{"compound": "hydroxyl-terminated monoclinic HfO₂(-111) with 2.3 terminal and 2.3 bridged OH per nm²", "system": "band of the rock of CH2 bonded to C and Ga (3 modes per cell) at the reacting site after the step O-H* + GaEt3 → O-GaEt2* + C2H6, 1.3 nm² cell", "method": "rev-vdW-DF2", "remark": "such values missed their lab check in r2SCAN+rVV10; the product may have lower forms", "intensity-weighted mean harmonic frequency [1/cm]": 625}
{"compound": "a-SiO₂ with 4.1 surface OH sites per nm²", "system": "band of the bend of OH bonded to Si (mixed with the motion of the slab's own bonds; the lower in wavenumber of 2 such; one mode per cell) at the reacting site before the step O-H* + SiPh(OMe)3 → O-SiPh(OMe)2* + MeOH, 1.5 nm² cell", "method": "rev-vdW-DF2", "remark": "such values missed their lab check in r2SCAN+rVV10; one small patch, and a learned potential made the glass; less sure, as it couples to atoms that were held", "harmonic vibrational frequency [1/cm]": 817}